Task: estimate the PBEsol result for WC-type TaN (+2.4% strain applied along the [1-100] axis).
Answer: computed band gap 0.00 eV
In experiments on unstrained TaN (ε, hexagonal, P-62m), the band gap is 0 eV (a metal, no gap).